When MnP-type NiSi(010) with one adsorbed O atom per cell (114 Å² surface cell) is calculated with DFT-r2SCAN, the average interfacial Si-O bond length (added atoms to substrate) is 1.70 angstrom.
When Si-terminated C54 TiSi2(010) with 16.0 O atoms per nm², deposited at random and annealed (mean of 2 samples, cut with its top layer 0.72 Å above the next (Ti) layer, 163 Å² surface cell, with a the shortest axis and c the longest) is calculated with DFT-r2SCAN (remark: the bare face reconstructs in this cell), the average interfacial Si-O bond length (added atoms to substrate) is 1.69 angstrom and the average interfacial Ti-O bond length (added atoms to substrate) is 1.95 angstrom.
When Si-terminated fluorite-structure NiSi₂(111) with 15.9 × 10¹⁴ O atoms/cm², randomly deposited and then annealed (mean of 2 samples, cut with its top layer 0.78 Å above the next (Ni) layer, 151 Å² surface cell) is calculated with DFT-r2SCAN, the average interfacial Si-O bond length (added atoms to substrate) is 1.65 angstrom.